Computed values

NH4Zn4(NH3)(PO4)3 in P-1 by r2SCAN → pressure derivative of the band gap 65.7 meV/GPa, computed volumetric deformation potential of the energy gap -2.29 eV, computed V(∂Eg^dir/∂V) -2.74 eV, bulk modulus 34.9 GPa
Na2O2·8H2O in C2/c by r2SCAN+rVV10 → pressure derivative of the band gap 196 meV/GPa, computed volumetric deformation potential of the energy gap -5.66 eV, computed V(∂Eg^dir/∂V) -5.71 eV, bulk modulus 28.8 GPa